DFT results

compound, system, method, remark, "Ir 4f7/2 binding energy (referenced to the Fermi level, calibrated to one measured line) [eV]", Ir 4f7/2 relative binding energy (substrate line set to zero) [eV]
bare Ir(111) surface, "surface Ir atom (bonded to 9 Ir, and to Co of the adsorbate; level with the adsorbate-free surface's top heavy atom) beside the adsorbed product of the step CoCp(CO)2 → Co(C5H5)(CO)* + CO*, coverage 0.98 per nm²", RPBE ΔSCF on r2SCAN+rVV10 geometries, "its lab check passed, but had no case like this; the product may have lower forms", 60.54, -0.27